Simulation summary

| compound | symmetry | system | functional | remark | result |
|---|---|---|---|---|---|
| epsilon-tetramanganese nitride | - | uniaxial strain ∥ [001]: +1% | PET-OMat-S (machine-learned potential) | - | lowest ω_opt(Γ) (< 0 if imaginary) 77.85 cm-1 |
| MgAg₂SiTe₄ | I4̄2m | (100)-plane biaxial strain: -1% | MACE-MPA-0 (machine-learned potential) | - | lowest ω_opt(Γ) (< 0 if imaginary) 35.68 cm-1 |
| Ir₃Co | Pm3̄m | lattice fixed to that of Ir₃Rh | HSE12s | - | lowest ω_opt(Γ) (< 0 if imaginary) 121.0 cm-1 |
| Ag2Cu3Zn | P4/mmm | - | optB88-vdW | - | lowest ω_opt(Γ) (< 0 if imaginary) 67.51 cm-1 |
| SiGe4C | P3m1 | +1.5% uniaxial strain along [1-100] | r2SCAN | - | lowest ω_opt(Γ) (< 0 if imaginary) 69.83 cm-1 |
| CdI2-type silicon(IV) sulfide | P3̄m1 | uniaxial strain ∥ [112̄0]: +1% | r²SCAN+D3(BJ) | - | lowest ω_opt(Γ) (< 0 if imaginary) 239.1 cm-1; lattice thermal conductivity (κ_xx + κ_yy + κ_zz)/3 at 300 K 24.02 W m⁻¹ K⁻¹; basal-plane (⊥ c) lattice thermal conductivity at T = 300 K 34.56 W m⁻¹ K⁻¹; c-axis phonon thermal conductivity κ_ph at T = 300 K 2.931 W m⁻¹ K⁻¹; orientation-averaged phonon thermal conductivity at 300 K for isotopically pure material 24.33 W m⁻¹ K⁻¹ |
| SnGe3C8 | P3m1 | - | GFN1-xTB (tight binding) | - | lowest ω_opt(Γ) (< 0 if imaginary) 58.44 cm-1 |
| Zn6S5Se | C222 | - | r2SCAN | - | lowest ω_opt(Γ) (< 0 if imaginary) 79.61 cm-1; lattice thermal conductivity (κ_xx + κ_yy + κ_zz)/3 at 300 K 21.80 W m⁻¹ K⁻¹; orientation-averaged phonon thermal conductivity at 300 K for isotopically pure material 23.20 W m⁻¹ K⁻¹ |
| rock-salt ZnO | Fm-3m | +1% uniaxial strain along [001] | AM05 | - | lowest ω_opt(Γ) (< 0 if imaginary) 175.4 cm-1 |
| Ba₂Sc₂O₅ | P4/mmm | at p = 3 GPa | r2SCAN | - | lowest ω_opt(Γ) (< 0 if imaginary) 89.74 cm-1 |
| CoZrF₆ (cobalt zirconium hexafluoride) | R3̄ | at p = 3 GPa | SevenNet-0 (machine-learned potential) | - | lowest ω_opt(Γ) (< 0 if imaginary) 99.95 cm-1 |
| Mo5Al | Cmmm | - | EAM (force field) | - | lowest ω_opt(Γ) (< 0 if imaginary) 125.6 cm-1 |
| CoNi3 | R-3m | +2.4% biaxial strain in the (0001) plane | r2SCAN | - | lowest ω_opt(Γ) (< 0 if imaginary) 104.5 cm-1 |
| BaAl2SiSe6 | P1 | +2.4% biaxial strain in the (010) plane, other dimensions held | r2SCAN | - | lowest ω_opt(Γ) (< 0 if imaginary) 39.79 cm-1 |
| ZrAlGa₂ | P4/mmm | - | BEEF-vdW | - | lowest ω_opt(Γ) (< 0 if imaginary) 109.4 cm-1 |
| Co₂Zn₂Ge | P3̄m1 | uniaxial ε_[112̄0] = -2.4%, ε_⊥ = 0 | PBEsol | - | lowest ω_opt(Γ) (< 0 if imaginary) 121.3 cm-1 |
| ZnSb₂Te | R3m | - | rev-vdW-DF2 | - | lowest ω_opt(Γ) (< 0 if imaginary) 34.70 cm-1 |
| VRhZn | P4/nmm | - | vdW-DF3-opt2 | - | lowest ω_opt(Γ) (< 0 if imaginary) 98.21 cm-1 |
| Cu₂GaAsSe₄ | I4̄2m | - | LDA | - | lowest ω_opt(Γ) (< 0 if imaginary) 44.66 cm-1 |
| MgGa₂GeN₄ | Pmm2 | - | HISS | - | lowest ω_opt(Γ) (< 0 if imaginary) 152.4 cm-1 |
| PdAu₂In₄ | R3̄m | - | PBEsol | - | lowest ω_opt(Γ) (< 0 if imaginary) 51.96 cm-1 |
| PdAu4Sn | C2/m | +1.5% biaxial strain in the (010) plane | SevenNet-l3i5 (machine-learned potential) | - | lowest ω_opt(Γ) (< 0 if imaginary) 33.68 cm-1 |
| NbHgI4 | C2/m | - | LDA | doubtful: it relaxed to a cell whose proportions differ from the given one's by over 8% | lowest ω_opt(Γ) (< 0 if imaginary) 40.85 cm-1 |
| LiPbTeF | P4/nmm | at 6 GPa | r2SCAN | - | lowest ω_opt(Γ) (< 0 if imaginary) 51.70 cm-1; ⟨ε_∞⟩ 7.407; polarization-averaged long-wavelength refractive index 2.721 |